First-principles data

According to r²SCAN with half a core hole, an O atom (neighbours Ga at 1.80 Å (which has 4 O), Ga at 1.98 Å (5 O), In at 2.15 Å (6 O)) in amorphous InGaZnO4 (a-InGaZnO4) (defect-free, melt-quenched sample 6, broadened by 1 eV, energy scale aligned to the experimental peak of ZnO) (remark: not checked against measurements; a learned potential made the glass) has a X-ray absorption cross-section σ at O K-edge peak 1 of 3 of 0.99 Mb, an absolute height of the 2nd of 3 peaks in the oxygen K-edge absorption spectrum of 0.97 Mb and a maximum cross-section of the 3rd of 3 peaks in the O K-edge absorption spectrum of 0.92 Mb.